Q: What does DFT-PBEsol give for KRbMg2Ag2Te4 [#21]?
A: The average high-frequency dielectric constant is 6.428 and the static refractive index n(0) averaged over directions is 2.535.

Q: What does EV93 give for KH2I [#59]?
A: The average high-frequency dielectric constant is 2.197 and the static refractive index n(0) averaged over directions is 1.482.

Q: What does DFT-PBEsol give for CsAuZnTe2 [#67]?
A: The average high-frequency dielectric constant is 6.992 and the static refractive index n(0) averaged over directions is 2.644.

Task: estimate the DFT (r2SCAN) result for CaMg2Sb2O8 [#147].
Answer: average high-frequency dielectric constant 2.829, static refractive index n(0) averaged over directions 1.682 and birefringence Δn (n_e − n_o) 0.011

Task: estimate the DFT-PBEsol result for In2O3 [#148] (remark: doubtful).
Answer: average high-frequency dielectric constant 4.837 and static refractive index n(0) averaged over directions 2.199
Experiment gives In2O3 (bixbyite, Ia-3) an electronic permittivity of 4.6. Experiment gives In2O3 (cubic, Ia-3) a refractive index of 2.093 (at 589 nm).

Q: What does DFT (r2SCAN) give for trirutile ZnTa2O6 (+3% uniaxial strain along [001], other dimensions held)?
A: The average high-frequency dielectric constant is 5.134, the static refractive index n(0) averaged over directions is 2.266 and the birefringence Δn (n_e − n_o) is 0.087.

Q: What does DFT-PBEsol give for HgZn5Te6 [#21] (remark: doubtful)?
A: The average high-frequency dielectric constant is 10.03, the directionally averaged lattice thermal conductivity κ_L at 300 K is 4.093 W/mK, the isotopically pure lattice thermal conductivity κ_pure at 300 K, averaged over x, y and z is 4.153 W/mK and the static refractive index n(0) averaged over directions is 3.166.

Task: estimate the DFT-PBEsol result for Sb3AsN4O4 [P1].
Answer: average high-frequency dielectric constant 4.342 and static refractive index n(0) averaged over directions 2.084

Task: estimate the HLE16 result for Sr5Se4Te [#71].
Answer: average high-frequency dielectric constant 4.289 and static refractive index n(0) averaged over directions 2.071

Task: estimate the DFT (LDA) result for Rb2AgInCl6 double perovskite [#225] (remark: doubtful).
Answer: average high-frequency dielectric constant 3.787 and static refractive index n(0) averaged over directions 1.946

Task: estimate the DFT-PBEsol result for vacancy-ordered double perovskite Rb2TiCl6.
Answer: average high-frequency dielectric constant 3.413, static refractive index n(0) averaged over directions 1.848 and birefringence Δn (n_e − n_o) 0.000

Task: estimate the DFT (r2SCAN) result for Al2Te4Se [#87].
Answer: average high-frequency dielectric constant 11.17 and static refractive index n(0) averaged over directions 3.342

Task: estimate the DFT-PBEsol result for Mg2SiTe4 [I-42m].
Answer: average high-frequency dielectric constant 6.765 and static refractive index n(0) averaged over directions 2.601

Q: What does DFT-PBEsol give for InAl5As3P3 [#156] (remark: doubtful)?
A: The average high-frequency dielectric constant is 9.453 and the static refractive index n(0) averaged over directions is 3.075.

Q: What does DFT-PBEsol give for Na2LaBiTe4 [#10]?
A: The average high-frequency dielectric constant is 9.942 and the static refractive index n(0) averaged over directions is 3.153.

Q: What does AM05 give for MgIn2S4 [#121]?
A: The average high-frequency dielectric constant is 5.301, the static refractive index n(0) averaged over directions is 2.303 and the birefringence Δn (n_e − n_o) is -0.097.